First-principles data

- amorphous SiO₂ with one OH group per six Si atoms (Si₃₆O₇₅H₆ model), one Ar atom, static, min.-energy site, 1 cell, d(center–nearest atom) = 3.19 Å in pristine glass, min. contact d(Ar···O) = 3.23 Å: r²SCAN+rVV10 (remark: the glass is a bond-switching model) net Bader charge of the argon atom 0.00 e, maximum atomic displacement of the glass 0.06 angstrom, strain energy of the glass network 0.01 eV
- clean Ru(0001), WCl5 adsorbed, slab cell with a surface area of 1.01 nm²: RPBE//r²SCAN+rVV10 (remark: not checked against measurements) non-dissociative adsorption energy (negative if bound) -2.46 eV
- CoSi in P2₁3, free-standing 0.59 nm diameter [111] nanowire, wire stoichiometry Co₁₀Si₁₀, 20 atoms in the 1D unit cell: PBEsol on rescaled r²SCAN geometries (remark: a lower magnetic state may have been missed) largest local magnetic moment on any atom 1.22 μ_B, lowest signed atom-resolved magnetic moment (positive along the largest moment) -0.02 μ_B, net magnetic moment per 20-atom cell (sum of atomic moments) 6.16 μ_B
- amorphous In-Ga-Zn-O (In:Ga:Zn = 5:1:3), O atom (bonded to 1 In, 1 Ga and 2 Zn; 2.78 Å from the defect) at an O vacancy (charge 0; the missing O was bonded to 2 In, 1 Ga and 1 Zn; nearest metals Ga at 1.7 Å, Zn at 1.7 Å, In at 2.5 Å, In at 3.0 Å and Ga at 3.5 Å): LAK on r²SCAN geometries (remark: such values missed their lab check; a learned potential made the glass) ¹⁷O quadrupole coupling C_Q (eQV_zz/h) -2.69 MHz